GFN1-xTB (tight binding) predicts that Mo3S5Se3Sn (P3m1) (remark: doubtful: it relaxed to a cell whose proportions differ from the given one's by over 8%) has a mean electron effective mass of 0.80 m_e.
PW91 predicts that AlIn2N3 (P-3m1) (8 GPa) has a mean electron effective mass of 0.16 m_e.
LDA (VWN) predicts that FeSbV (F-43m) (remark: doubtful: the gap is so narrow that the bands may be inverted) has a mean electron effective mass of 0.51 m_e.
PW91 predicts that O4SiZr (Cmmm) has a mean electron effective mass of 0.59 m_e.
AM05 predicts that CdZn2Te3 (C222) (remark: doubtful: the gap is so narrow that the bands may be inverted) has a mean electron effective mass of 0.05 m_e.
PBEsol predicts that GeO4Ti (P6_3) (remark: doubtful) has a mean electron effective mass of 3.38 m_e.
LDA predicts that S2W (P6_3/mmc) (uniaxially strained by +1.5% along [1-100]) (remark: doubtful) has a mean electron effective mass of 0.50 m_e.
PBE predicts that MgSnZn2O4 (P3m1) has a mean electron effective mass of 0.52 m_e.
GLLB-SC predicts that Mg5O6Zn (C2/m) (uniaxially strained by -3.6% along [100]) has a mean electron effective mass of 0.42 m_e.
PBE predicts that MgO6Sn2Zn (R3) has a mean electron effective mass of 0.23 m_e.
LDA gives AlGa2InS6 (R3) (+3% [11-20] uniaxial strain, lateral dimensions fixed) a mean electron effective mass of 0.10 m_e.
r2SCAN+rVV10 gives Pb2ZrTiO6 (P4/mmm) (remark: doubtful: the differences between the cells may be largely numerical noise or rounding) a mean electron effective mass of 0.81 m_e.